Computed values

Formula; Symmetry; System; Functional; Remark; Result
gaseous YH(tBu)2⁻; -; doublet, rearranged, anion of: bis(tert-butyl)hydridoyttrium; ωB97X-D3(BJ); -; "shortest Y–H distance 2.065 angstrom; shortest Y–C distance 2.364 angstrom"
beta-silicon nitride; -; complex of a germanium substitutional on silicon and a hafnium substitutional on silicon (GeSi–HfSi), most favourable atomic arrangement for each defect charge; DD-r2SCAN; not checked against measurements; "ΔV_rel (q = -2, EF = EV) 16.2 Å³; relaxation volume (charge state -2, electron reservoir at the CBM) 11.7 Å³; gradient of formation energy against tensile biaxial strain, (001) plane, charge -2, p-type limit (EF at VBM) -636 meV/%; dE_f/dε for uniaxial stress ∥ [100] (ε > 0 in tension, q = -2, EF = E_VBM, min. over orientations) -280 meV/%; maximum strain derivative of the defect formation energy over orientations, uniaxial tension along [100], charge state -2, Fermi level at the VBM -90 meV/%"
amorphous In-Ga oxide (In:Ga = 1:5); -; "O atom (of a hydroxyl; neighbours Ga at 1.93 Å (which has 4 O), Ga at 2.03 Å (5 O), In at 2.46 Å (6 O); H at 0.997 Å; 1.0 Å from the defect) at interstitial H (charge +1; as a hydroxyl; nearest metals Ga at 2.5 Å, In at 2.6 Å, Ga at 2.6 Å, Ga at 2.7 Å and In at 2.8 Å)"; r2SCAN ΔSCF; "a learned potential made the glass; without the cell's charged background, about 0.2 eV higher per unit of positive charge"; O 1s BE shift vs. mean O BE of the defect-free film 1.87 eV
molybdenite (molybdenum disulfide); P6₃/mmc; complex of a carbon substitutional on sulfur and a titanium substitutional on molybdenum (CS–TiMo), 2H phase, experimental lattice parameters, 0 charge state, Cs symmetry; PBEsol; -; average C–Mo bond length over 2 bonds to the defect C 1.999 angstrom
zincblende SiGe; F4̄3m; chromium substitutional on silicon (CrSi), an ordered alloy, charge 0, spin 1, about Td symmetry, nucleus: Cr with 4 Ge at 2.48 Å, part of the defect and with the most spin; DD-PBE0 on HSE06 geometries; "not checked against measurements; may be spin-contaminated"; CQ(⁵³Cr) 0.00 MHz
amorphous Al₂O₃ surface with 7.2 OH groups per nm²; -; "band of the bend of OH bonded to two Al (the 3rd highest in wavenumber of 3 such; one mode per cell) at the reacting site before the step O-H* + HfCl4 → O-HfCl3* + HCl, lateral cell size 1.1 nm²"; rev-vdW-DF2; "such values missed their lab check in r2SCAN+rVV10; one small patch, and a learned potential made the glass; other bonds also changed, which the equation doesn't show; less sure, as it couples to atoms that were held"; harmonic wavenumber 695 1/cm
interstitial F near the interface of amorphous Al2O3 on amorphous InGaZnO4; -; 6.3 Å into the amorphous InGaZnO4 from interface 2, bonded to 2 In at charge +1, bonded to 2 In + 1 Zn at charge -1; TASK; "one site in one model; one charge is only metastable; includes a wider rearrangement of the stack; the defect moves or rebonds away from this site; not converged with the cell's size; its depth differs with its charge; the same calculation in HSE06 missed its lab check"; ε(0/-1) − E_VBM, a-InGaZnO₄ -0.28 eV
fragmentation of surface-bound SiH₃N(CH₃)₂ into N(CH₃)₂ and SiH₃ adsorbates on Si-terminated NbSi₂(101̄2) after preadsorption of 9.1 × 10¹⁴ Cl atoms/cm²; -; simulation cell of 1.53 nm² in the surface plane; rev-vdW-DF2; "this method missed its lab check on clean surfaces' barriers; the surface itself rearranges; an adsorbed state may be short-lived; the layer has a lower arrangement that the search missed; the layer rearranges into a higher form than its reference, and a lower one may exist; the search may have missed a lower arrangement of the layer; may include a further rebuilding of the surface"; energy barrier for the surface reaction from the adsorbed initial state 1.16 eV
V2AlC; P63/mmc; interstitial O, most stable site, O next to 3 Al and 2 V, O taken from O2 gas; PBEsol on rescaled r2SCAN geometries; not checked against measurements; "dissolution energy neglecting zero-point vibrations -3.18 eV; solution energy with zero-point vibrational energy (ZPVE) evaluated at the r2SCAN level -3.14 eV"
bare Ru(0001) slab; -; Al atom (bonded to N, and to 3 Ru of the surface) of intact adsorbed AlH3(NMe3), adsorbate coverage of 0.99 per nm²; r2SCAN ΔSCF on r2SCAN+rVV10 geometries; not checked against measurements; "core-level Al 2p3/2 binding-energy shift (relative to Al bonded to 3 H and N in gaseous AlH3(NMe3), after adding the adsorbate-free surface's work function) -0.18 eV; initial-state part of the Al 2p3/2 shift (relative to Al bonded to 3 H and N in gaseous AlH3(NMe3), after adding the adsorbate-free surface's work function) 2.80 eV; final-state (screening) part of the Al 2p3/2 shift (relative to Al bonded to 3 H and N in gaseous AlH3(NMe3), after adding the adsorbate-free surface's work function) -2.98 eV"
Ru₂Al₃; I4/mmm; niobium substitutional on ruthenium (NbRu), Δμi ≤ 0 and vacancy E_f ≥ 0 as the only bounds on the rich limits, no limits from other compounds; optB86b-vdW on r2SCAN geometries; not checked against measurements; "solution energy of Nb under Ru-rich conditions, relative to bulk Nb 1.73 eV; solution energy of Nb under Al-rich conditions, relative to bulk Nb 0.06 eV"
[Fe(CH₂N₅)(CH₃N₅)(OH)₂(H₂O)₂](aq); -; "octahedral, sextet, ligand bound by 2 ring N, protonated at ring N; ligand, in any protonation state: 5-aminotetrazolate"; B3LYP-D4/C-PCM with 12 explicit outer waters; -; "mean coordination bond length ⟨Fe–N(ring)⟩ 2.161 angstrom; mean Fe–O(hydroxo) distance 1.921 angstrom; mean Fe–O(aqua) distance 2.189 angstrom; number of H-bonds donated by the solute to the outer waters 7; number of hydrogen bonds accepted from outer-sphere water molecules 6"
tantalum diboride; P6/mmm; vacancy-assisted palladium migration, replacing tantalum, with a tantalum-site vacancy as its partner; r2SCAN; "not checked against measurements; the ideal crystal is unstable in this method"; vacancy–solute binding energy, positive for attraction 0.12 eV
Ga_i at the a-SiO₂/a-InGaZnO₄ interface (model no. 2); -; 2.3 Å into the amorphous SiO2 from interface 2, bonded to 5 O at charge +3, bonded to 1 O at charge +1, Fermi level at the VBM of amorphous InGaZnO4, against α-Ga; HISS; "one site in one model; a hybrid's energy for a metal is a doubtful reference; not checked against measurements"; E_f (q = +1) -2.59 eV
Cr adatom on freestanding pristine 1H-MoS₂ monolayer, biaxially stretched by 6%; -; relaxed adsorption geometry; r2SCAN+rVV10; -; "q_Bader(Cr) 0.98 e; shortest Cr-S distance 2.39 angstrom; shortest Cr-Mo distance 2.81 angstrom"
V on Hf's site in amorphous Hf41Si11N48; -; mean over sites; PBEsol on r2SCAN geometries; "not checked against measurements; a learned potential made the glass; some hops differ from the host atom's; sites were chosen for an easy hop of the host's atom"; "E_bind to an adjacent Hf vacancy (> 0 for attraction) -0.41 eV; difference in vacancy-mediated diffusion activation energy from Hf self-diffusion, taken as barrier difference less vacancy binding energy -0.34 eV"
a-InGaZnO (In:Ga:Zn = 2:3:1); -; "H atom (of a hydroxyl; nearest O at 0.971 and 2.51 Å; its O has Ga at 1.93 Å (which has 4 O), Ga at 2.17 Å (5 O)) at interstitial H (charge +1; as a hydroxyl; nearest metals Ga at 2.4 Å, Ga at 2.7 Å, Ga at 2.7 Å, Ga at 3.4 Å and In at 3.5 Å)"; LAK on r2SCAN geometries; "such values missed their lab check, which had only other elements; a learned potential made the glass"; "nuclear quadrupole coupling constant C_Q of ²H 0.285 MHz; ηQ 0.04"
bare NiSi(010), in the setting Pnma, whose b is the shortest axis; -; "surface Si atom (bonded to 4 Ni and Si, and to N of the adsorbate; 0.1 Å above the adsorbate-free surface's top heavy atom; one of 2 alike) beside intact adsorbed Zr(NMe2)4, coverage 0.44 per nm²"; RPBE ΔSCF on r2SCAN+rVV10 geometries; "its lab check passed, but had no case like this; the thin slab distorts; the surface is metastable, as it has a lower form; partly dissociated, with a bond stretched by over 18%"; "binding energy of the Si 2p3/2 photoemission line (zero at the Fermi level, calibrated using one measured line) 99.73 eV; XPS chemical shift of Si 2p3/2 from the substrate component 0.06 eV"
P63mc phase of AlN incorporating 1.3×10²¹ Ga atoms per cm³ in place of 2.78% of its Al atoms; -; neutral dopants arranged periodically, fixed undoped r2SCAN cell, without spin-orbit interaction; HSE06 on r2SCAN geometries; not checked against measurements; "zone-folding-corrected conduction-band group velocity relative to the undoped band's, at the Fermi level that one electron per dopant would give 1; retained spectral weight (unfolded conduction band, at the level for 1 electron/dopant) 98 %; Ga character of the conduction band at the Fermi level corresponding to one electron per dopant 4.6 %; CB weight on replaced host atom (undoped, at EF for n = N_dopant) 1.8 %"
Si(100)-(2×1):H with one H bonded to each Si of every dimer; -; "band of the symmetric Mo-Cl stretch of Cl bonded to Mo (mixed with the motion of the slab's own bonds; one mode per cell) at the reacting site after the step Si-H* + MoCl5 → Si-MoCl4* + HCl, lateral cell size 1.2 nm²"; r2SCAN+rVV10; "the product may have lower forms; less sure, as it couples to atoms that were held"; contribution of the assigned motion to the band 69 %
Ni2Si; Pnma; Bi on Ni's site, the lowest of the inequivalent sites; PBEsol on r2SCAN geometries; not checked against measurements; solution energy of Bi relative to bulk Bi and bulk Ni 5.53 eV
calcium fluoride; Fm3̄m; calcium vacancy (VCa), spin magnetic moments of 1 and 0 μB in charge states +1 and 0, respectively; r2SCAN; "a lower electronic state was found; one vibration describes it poorly; from an extrapolated curve; such values missed their lab check"; Huang–Rhys S of the final charge state +1 after a vertical transition at the geometry of charge state 0 32
reaction Rh(hfac)(CO)2* → Rh(CF3C(O)CC(CF3)O)(CO)2* + H* on Rh(111) precovered with 7.6 H per nm²; -; 1.57 nm² cell, hfac: hexafluoroacetylacetonate; optB88-vdW//rev-vdW-DF2; the same calculation in rev-vdW-DF2 missed its lab check on clean surfaces' barriers; "energy barrier for the surface reaction from the adsorbed initial state 1.48 eV; ETS relative to the gas-phase reactant -1.61 eV; transition-state energy relative to that on the clean surface, both referenced to the gas phase 0.31 eV"
SiO₂(101) (α-cristobalite, 4.9 single silanols/nm²); -; "reaction B-O-H* + Sn(NMe2)4 → B-O-Sn(NMe2)3* + HNMe2 (next cycle's ligand exchange; following O-H* + BCl3 → O-BCl2* + HCl and then O-BCl2* + H2O → O-BCl(OH)* + HCl and then O-BCl(OH)* + H2O → O-B(OH)2* + HCl; the grafted B is bonded to one O of the surface), periodic cell with a 1.63 nm² cross section"; HSE06-D3(BJ)//r2SCAN+rVV10; -; slab LUMO energy relative to vacuum after the reaction step (any gaseous product removed) -1.38 eV
bare Cu(100); -; ordered monolayer of the thiol C6HF5S (R-SH → RS* + ½ H2, R = pentafluorophenyl), 3.16 molecules per nm², 2 per cell; rev-vdW-DF2; "this kind of calculation missed its lab check; without the metal adatoms that real thiolates bind; such tilts were far too large"; mean chain tilt from the substrate normal 7.5 degrees
(001)-oriented monoclinic HfO₂ between (001)-oriented Ti₃AlC electrodes; -; "Hf atom (bonded to 4 O at 1.96 to 2.34 Å, 1 Al at 3.05 Å and 1 La at 3.33 Å; bonded to the added La; 2.8 Å into the monoclinic HfO2(001) from the electrode's outer plane) at La on Ti's site (0.5 Å outside the electrode's outer plane) in a stack"; r2SCAN; "one small model of the interface; atoms move off their sites; the stack's own moments are left out"; "ground-state net Bader charge on the hafnium atom 1.97 e; change in the atom's electron count on creating its core hole, for bands within about 1 eV of the Fermi level 0.87"
non-crystalline InGaZnO₄; -; reaction Ga-O + HBr → Ga-Br + H-O of one molecule with one Ga-O bond, attack at Ga with 4 O nearest neighbors, breaking a typical 1.84 Å bond to O, which has 2 Ga and 1 Zn neighbors and bond angles of 115° and 122° with that bond; r2SCAN on r2SCAN+rVV10 geometries; "the same calculation in r2SCAN+rVV10 missed its lab check on reaction energies; a learned potential made the glass; other bonds change too; the search is unsure in glasses with a metal; the molecule splits at another bond first; the attacked bond doesn't fully break"; net reaction energy E_rxn (reference: molecule in vacuum and empty glass matrix, negative values favorable) 2.13 eV
O_i close to the Ge(001)–Al₂O₃ boundary; -; 0.1 Å into the amorphous Al2O3 from interface 2, the lower (001) face of Ge against Al2O3, bonded to 1 Al + 2 Ge at charge 0, bonded to 2 Ge at charge -2, Fermi level at the VBM of Ge, against O2 molecules; r2SCAN; "one site in one model; the defect moves or rebonds away from this site; not converged with the cell's size; not checked against measurements"; E_f (q = 0) -2.18 eV
bilayer heterojunction with a PtS₂ top layer and a polar CuBiP₂S₆ bottom layer; -; √3×√3-on-1×1 heterostructure, rotation angle θ = 30°, misfit strain in the polar layer, which is polarized toward the PtS₂ on its Cu-containing side; r2SCAN+rVV10; not checked against measurements; "CB offset of PtS₂ measured from the polar layer's CB edge -0.942 eV; conduction-band minimum (CBM) energy of PtS₂, with the vacuum level below the polar layer set to zero -4.774 eV"
the gas-phase insertion SiH2I2 + SiF2 → SiHF2SiHI2; -; -; ωB97X-D3(BJ); -; "298 K reaction entropy at 1 bar -162.3 J/(mol K); ΔZPE_rxn 7.4 kJ/mol"
SiHCl₃(ads) → SiHCl₂(ads) + Cl(ads) on C54 TiSi₂(111) (Si termination, N(CH₃)₂ precoverage 3.7 nm⁻²); -; simulation cell of 1.36 nm² in the surface plane; optB88-vdW//rev-vdW-DF2; "not checked against measurements; the layer rearranges into a higher form than its reference, and a lower one may exist"; ΔE of reaction with adsorbates at infinite separation -0.34 eV
amorphous indium gallium oxide with an atomic In:Ga ratio of 3:1; -; "O atom (bonded to 3 In and 1 Ga; 2.76 Å from the defect) at an O vacancy (charge 0; the missing O was bonded to 2 In and 2 Ga; nearest metals Ga at 1.5 Å, Ga at 1.7 Å, In at 2.5 Å, In at 2.7 Å and In at 3.6 Å)"; HSE06 on r2SCAN geometries; "such values missed their lab check; a learned potential made the glass"; oxygen-17 quadrupolar coupling C_Q 1.61 MHz